DFT results

Crystal & Symmetry & Method & Result \\
\hline
orthorhombic ScZr14Ti & #38 & r²SCAN & calculated VBM–CBM gap 0.00 eV \\
tetragonal MnPd9Bi2 & #123 & r²SCAN & shortest Mn–Pd distance 2.77 Å; smallest palladium–palladium separation d_min 2.77 Å; shortest Pd–Bi distance 2.84 Å \\
cubic Ca3Mo2Si3O12 & #230 & r2SCAN+U & occupation n_4d per Mo atom 4.1; Mo 4d-band center vs. VBM (occupied states) -2.75 eV; occupation n_3p per Si atom 0.9; Si 3p-band center vs. VBM (occupied states) -5.64 eV; occupation n_2p per O atom 5.2; O 2p-band center vs. VBM (occupied states) -4.02 eV \\
tetragonal SrFeCoSi2 & #119 & r²SCAN & occupation n_3d per Fe atom 7.0; centre of gravity of the occupied Fe 3d states with respect to the Fermi energy -2.04 eV; occupation n_3d per Co atom 8.0; centre of gravity of the occupied Co 3d states with respect to the Fermi energy -2.03 eV; occupation n_3p per Si atom 3.2; centre of gravity of the occupied Si 3p states with respect to the Fermi energy -3.06 eV \\